Simulation summary

When Ti replacing Ta in trigonal tantalum hemicarbide [P-3m1] (chemical potentials bounded by the elemental phases or spontaneous vacancy formation, competing compounds not considered) is calculated with PBEsol on r2SCAN geometries (remark: not checked against measurements), the heat of solution of bulk titanium at the Ta-rich limit is -0.10 eV and the heat of solution of bulk titanium at the C-rich limit is -1.10 eV. We ran PBEsol on r2SCAN geometries on Na at an interstitial site in hexagonal tantalum nitride [P-62m] (remark: not checked against measurements; may not be converged with the cell's size) and found that its E_sol(Na) vs. bulk Na is 9.67 eV. When Sn interstitial in a-SiBCN with 8% H (charge state q = +2, electron chemical potential at midgap, average over the cells' most stable sites) is calculated with HSE06 on r2SCAN geometries (remark: not checked against measurements; the glass is a bond-switching model; the guest binds to a flaw of the glass in some cells; the glass settled further in some cells), the E_sol (ref. free Sn atom) is -1.59 eV. When Os replacing Zr in hexagonal zirconium diboride [P6/mmm] (chemical potentials bounded by the elemental phases or spontaneous vacancy formation, competing compounds not considered) is calculated with RPBE on r2SCAN geometries (remark: not checked against measurements; may not be converged with the cell's size), the heat of solution of bulk osmium at the Zr-rich limit is 4.96 eV and the heat of solution of bulk osmium at the B-rich limit is 1.97 eV. When Co replacing Al in cubic AlSc [Pm-3m] (chemical potentials bounded by the elemental phases or spontaneous vacancy formation, competing compounds not considered) is calculated with optB86b-vdW on r2SCAN geometries (remark: not checked against measurements), the heat of solution of bulk cobalt at the Sc-rich limit is -0.66 eV and the heat of solution of bulk cobalt at the Al-rich limit is 0.30 eV. When Ru on Hf's site in HfC [Fm-3m] is calculated with optB86b-vdW on r2SCAN geometries (remark: not checked against measurements), the heat of solution of ruthenium (references: bulk Ru and bulk Hf) is 4.17 eV. When Br trapped at a vacancy of Ti in Ti2N [P42/mnm] (Br next to 4 N and 5 Ti, including the vacancy's formation, Br taken from Br2 gas, removed Ti referred to the pure element) is calculated with r2SCAN (remark: not checked against measurements), the energy of solution ΔE_sol (ZPE not included) is 4.18 eV and the zero-point-corrected energy of solution ΔE_sol is 4.21 eV. We ran RPBE on r2SCAN geometries on Sc replacing Si in orthorhombic nickel monosilicide [Pnma] (remark: not checked against measurements) and found that its heat of solution of scandium (references: bulk Sc and bulk Si) is 0.14 eV.